A pair made of Ti substituting for Hf and P substituting for Si (Ti_Hf–P_Si) in hafnon (hafnium silicate) (charge -1, spin 1, about Cs symmetry, nucleus: O with 1 Si at 1.60 Å, 1 Hf at 2.16 Å and 1 Ti at 2.19 Å, 2.19 Å from the atom with the most spin, mean of 2 alike) was studied in DD-PBE0 on HSE06 geometries, where its ¹⁷O hyperfine coupling (A_xx + A_yy + A_zz)/3 equals 2.23 MHz, its axial component of the ¹⁷O hyperfine tensor, (A∥ − A_iso)/2 equals 0.48 MHz, its ¹⁷O quadrupolar coupling constant C_Q equals -2.80 MHz and its local spin population from Voronoi analysis equals 0.024 electrons.

A pair made of Li substituting for Ga and Al substituting for Ga (Li_Ga–Al_Ga) in β-gallium oxide (charge +1, spin 3/2, on the Ga site with 4 O at a mean 1.84 Å and the Ga site with 6 O at a mean 2.00 Å, about C1 symmetry, nucleus: O with 2 Ga at 1.89 to 2.01 Å and 1 Li at 1.93 Å, 3.05 Å from the atom with the most spin) was studied in DD-PBE0 on HSE06 geometries (remark: the ground state is unsure), where its ¹⁷O hyperfine coupling (A_xx + A_yy + A_zz)/3 equals -20.7 MHz, its axial component of the ¹⁷O hyperfine tensor, (A∥ − A_iso)/2 equals -42.2 MHz, its ¹⁷O quadrupolar coupling constant C_Q equals -12.5 MHz and its local spin population from Voronoi analysis equals 0.829 electrons.

Ir on Al's site in alpha-Al2O3 (R-3c) (charge -3, spin 1/2, about C1 symmetry, nucleus: O with 3 Al at 1.80 to 1.87 Å and 1 Ir at 2.25 Å, 2.25 Å from the atom with the most spin) was studied in HSE06 (remark: this charge is never the stable one), where its ¹⁷O hyperfine coupling (A_xx + A_yy + A_zz)/3 equals -80.4 MHz, its axial component of the ¹⁷O hyperfine tensor, (A∥ − A_iso)/2 equals -15.1 MHz, its local spin population from Voronoi analysis equals 0.090 electrons, its s-projected spin magnetization within the atom's PAW sphere equals 0.009 electrons and its N_p↑ − N_p↓ in the atom's PAW sphere equals 0.070 electrons.

Within PBEsol on HSE06 geometries, a pair made of interstitial H and Ca substituting for Y (H_i–Ca_Y) in cubic yttrium oxide (Ia-3, #206) (charge -1, spin 1/2, on the Y site with 6 O at a mean 2.28 Å, about C1 symmetry, nucleus: O with 4 Y at 2.26 to 2.31 Å and 1 H at 2.50 Å, 2.5 Å from the atom with the most spin) (remark: this charge is never the stable one) is found to have a ¹⁷O hyperfine coupling (A_xx + A_yy + A_zz)/3 of -11.7 MHz, an axial component of the ¹⁷O hyperfine tensor, (A∥ − A_iso)/2 of -9.55 MHz, a ¹⁷O quadrupolar coupling constant C_Q of -0.83 MHz and a local spin population from Voronoi analysis of 0.060 electrons.